Computed values

bare NiSi(010), in the setting Pnma, whose b is the shortest axis, surface Si atom (bonded to 4 Ni and Si, and to O of the adsorbate; level with the adsorbate-free surface's top heavy atom) beside intact adsorbed H2O2, coverage 0.89 per nm² by PBEsol ΔSCF on r2SCAN+rVV10 geometries (remark: its lab check passed, but had no case like this; the thin slab distorts; the surface is metastable, as it has a lower form; at best metastable, as a reacted form is lower) => silicon 2p3/2 electron binding energy below the Fermi level after calibration against a single experimental peak 100.14 eV, Si 2p3/2 core-level shift with respect to the substrate line 0.37 eV
amorphous HfO2 with 6.7 OH per nm², reaction [C5H7O2]* + HfCl4 → Cl* + [C5H7O2]HfCl3* at a full inhibitor layer of acetylacetone (enol) (bound by Hacac + OH* → C5H7O2* + H2O; 3.3 per nm²), 1.19 nm² cell by optB88-vdW//r2SCAN+rVV10 (remark: not checked against measurements; in the adsorbed product the ligand only bridges to the surface; one patch of a glass that a learned potential made) => ΔE, separated reactants → adsorbed products -1.85 eV
fluorinated (010)-oriented beta-phase Ga2O3, fluorine areal density 11.6×10¹⁴ cm⁻², ligand transfer F* + GeCl4 → Cl* + GeFCl3, which hands Cl to a top Ga atom (originally bonded to 3 F and 2 O), 1.37 nm² supercell by RPBE//r2SCAN+rVV10 (remark: r2SCAN+rVV10 missed its lab check on barriers; the ligand ends on another atom; the surface is metastable, as it has a lower form) => overall barrier including desorption (largest rise from any state to a later one) 0.91 eV
gas-phase dissociation NiCl2(OMe2)⁺ → NiCl2 + Me2O⁺ by ωB97M-V//ωB97X-D3(BJ) (remark: not checked against measurements; a ground state's spin is unsure; spin-contaminated) => dissociation energy at 0 K 0.85 eV
gaseous NbOF, name: fluorooxoniobium by r2SCAN-D4//ωB97X-D3(BJ) (remark: the singlet is spin-contaminated, so the true gap is probably about twice this) => singlet energy relative to the triplet (without ZPE) 0.22 eV
α-cristobalite SiO2(101) with 4.9 single silanols per nm², band of the O-H stretch of weakly hydrogen-bonded OH bonded to Si (one mode per cell) at the reacting site before the step O-HfCl3* + H2S → O-HfCl2(SH)* + HCl (earlier: HfCl4 binds at O-H and loses Cl as HCl), 1.6 nm² cell by rev-vdW-DF2 (remark: such values missed their lab check in r2SCAN+rVV10) => harmonic normal-mode frequency 3487 1/cm
TS for inward diffusion of B at Pt(111), B at 2.1 at./nm², between its strongest binding sites on the surface and within 2.15 Å below it by rev-vdW-DF2 => largest host-lattice atomic displacement u_max 0.89 Å, deformation energy E_def of the host lattice 1.42 eV
gas-phase protolysis IrCp(CO)2 + HCl → IrCl(CO)2 + CpH by transition-state theory with Eckart tunneling on CCSD(T)//ωB97X-D3(BJ) (remark: the same calculation in ωB97M-V missed its lab check on rates; a lower saddle may exist; its basis overbinds saddles with such heavy atoms, so the barrier is probably too low) => log10 k_HPL at 100 °C (k in cm³/molecule/s) -33.7, log10 k_HPL at 200 °C (k in cm³/molecule/s) -29.5, log10 k_HPL at 300 °C (k in cm³/molecule/s) -26.7, log10 k_HPL at 400 °C (k in cm³/molecule/s) -24.7